AgNi2Y2 (#127) | DFT-r2SCAN | spectral reflectance R(λ) at 450 nm: 56 % | spectral reflectance R(λ) at 550 nm: 61 % | spectral reflectance R(λ) at 633 nm: 59 % | spectral reflectance R(λ) at 650 nm: 59 %
HfTiB4 (P6/mmm) | DFT-r2SCAN | spectral reflectance R(λ) at 450 nm: 50 % | spectral reflectance R(λ) at 550 nm: 54 % | spectral reflectance R(λ) at 633 nm: 55 % | spectral reflectance R(λ) at 650 nm: 56 %
Mg3Ca2 (#123) | DFT-r2SCAN | spectral reflectance R(λ) at 450 nm: 65 % | spectral reflectance R(λ) at 550 nm: 71 % | spectral reflectance R(λ) at 633 nm: 75 % | spectral reflectance R(λ) at 650 nm: 76 %
Hf2CS (R3m) | DFT-r2SCAN | spectral reflectance R(λ) at 450 nm: 35 % | spectral reflectance R(λ) at 550 nm: 41 % | spectral reflectance R(λ) at 633 nm: 46 % | spectral reflectance R(λ) at 650 nm: 47 %
Ir8Nb (#139) | DFT-r2SCAN | spectral reflectance R(λ) at 450 nm: 69 % | spectral reflectance R(λ) at 550 nm: 65 % | spectral reflectance R(λ) at 633 nm: 66 % | spectral reflectance R(λ) at 650 nm: 66 %
InZnAg2Ba (#44) | DFT-r2SCAN | spectral reflectance R(λ) at 450 nm: 61 % | spectral reflectance R(λ) at 550 nm: 63 % | spectral reflectance R(λ) at 633 nm: 71 % | spectral reflectance R(λ) at 650 nm: 72 %
TiNiRhIn (I-4m2) | DFT-r2SCAN | spectral reflectance R(λ) at 450 nm: 51 % | spectral reflectance R(λ) at 550 nm: 58 % | spectral reflectance R(λ) at 633 nm: 52 % | spectral reflectance R(λ) at 650 nm: 52 %
Ga2Ti2Y (#139) | DFT-r2SCAN | spectral reflectance R(λ) at 450 nm: 45 % | spectral reflectance R(λ) at 550 nm: 46 % | spectral reflectance R(λ) at 633 nm: 46 % | spectral reflectance R(λ) at 650 nm: 47 %
Cu3PtSr2Sb4 (#115) | DFT-r2SCAN | spectral reflectance R(λ) at 450 nm: 48 % | spectral reflectance R(λ) at 550 nm: 36 % | spectral reflectance R(λ) at 633 nm: 39 % | spectral reflectance R(λ) at 650 nm: 39 %
Pt3Si2 (#63) | DFT-r2SCAN | spectral reflectance R(λ) at 450 nm: 47 % | spectral reflectance R(λ) at 550 nm: 49 % | spectral reflectance R(λ) at 633 nm: 54 % | spectral reflectance R(λ) at 650 nm: 55 %
InNiY (#189) | DFT-r2SCAN | spectral reflectance R(λ) at 450 nm: 50 % | spectral reflectance R(λ) at 550 nm: 56 % | spectral reflectance R(λ) at 633 nm: 50 % | spectral reflectance R(λ) at 650 nm: 51 %
Sc3Ir4Ga (R-3m) | DFT-r2SCAN | spectral reflectance R(λ) at 450 nm: 40 % | spectral reflectance R(λ) at 550 nm: 50 % | spectral reflectance R(λ) at 633 nm: 55 % | spectral reflectance R(λ) at 650 nm: 55 %
Mn4VNb3 (#123) | DFT-r2SCAN | spectral reflectance R(λ) at 450 nm: 58 % | spectral reflectance R(λ) at 550 nm: 58 % | spectral reflectance R(λ) at 633 nm: 59 % | spectral reflectance R(λ) at 650 nm: 59 %
ordered Sr0.5Ca0.5Ge2 (#71) | DFT-r2SCAN | spectral reflectance R(λ) at 450 nm: 48 % | spectral reflectance R(λ) at 550 nm: 39 % | spectral reflectance R(λ) at 633 nm: 38 % | spectral reflectance R(λ) at 650 nm: 38 %
Sr2N (R-3m) | r²SCAN+rVV10 | spectral reflectance R(λ) at 450 nm: 27 % | spectral reflectance R(λ) at 550 nm: 21 % | spectral reflectance R(λ) at 633 nm: 21 % | spectral reflectance R(λ) at 650 nm: 21 %
Sr3Mg3Zn8 (Immm) | DFT-r2SCAN | spectral reflectance R(λ) at 450 nm: 64 % | spectral reflectance R(λ) at 550 nm: 70 % | spectral reflectance R(λ) at 633 nm: 74 % | spectral reflectance R(λ) at 650 nm: 74 %